{"compound": "Si3GeO8", "space_group": "C2, no. 5", "method": "DFT-r2SCAN", "unit cell dimension a [Å]": 7.059, "lattice constant b [Å]": 7.051, "c-axis length [Å]": 6.928}